Simulation summary

GGA-PBEsol gives a (100) slab of NbVO₅ [P4/nmm] (thickness t = 6.8 Å) an IP of 7.66 eV.
r²SCAN predicts that tellurium-site arsenic (AsTe) (3-fold site) in AgInZrTe₃ [P-1] (1 of 18 replaced) has a calculated E_LUMO − E_HOMO of 0.000 eV.
GGA-PBEsol gives magnesium-site calcium (CaMg) in MgHf₂Zr [P4mm] (1 of 9 replaced) a ΔE_sub of 0.89 eV.
EV93 gives Mn substituting for Sn in Cu2ZnSnS4 [I-42m] (1 in 4) a calculated maximum bandgap in the neighbourhood of the Fermi energy of 0.305 eV and a calculated E_LUMO − E_HOMO of 0.000 eV.
SCAN+rVV10 gives a slab cut parallel to the (11-20) plane of CaCu₂Al (approximately 10 Å thick) a D(E) averaged from about 0.2 eV below to about 0.2 eV above E_F of 0.519 states/eV per atom.
optB88-vdW predicts that a (11-20) slab of Ba₆IrPt [R-3] (thickness t = 7.6 Å) (remark: doubtful: it includes the strain energy of another functional's geometry) has an E_surf of 0.53 J m-2.
vdW-DF3-opt1 predicts that a (100) slab of Sc₃Pt₂Al [Immm] (thickness t = 7.1 Å) (remark: doubtful: it includes the strain energy of another functional's geometry) has an E_surf of 1.59 J m-2.
HSE predicts that a (001) slab of ThTlTe₂Br [P2₁/m] (thickness t = 9.1 Å) has an electron affinity (EA) of 3.81 eV.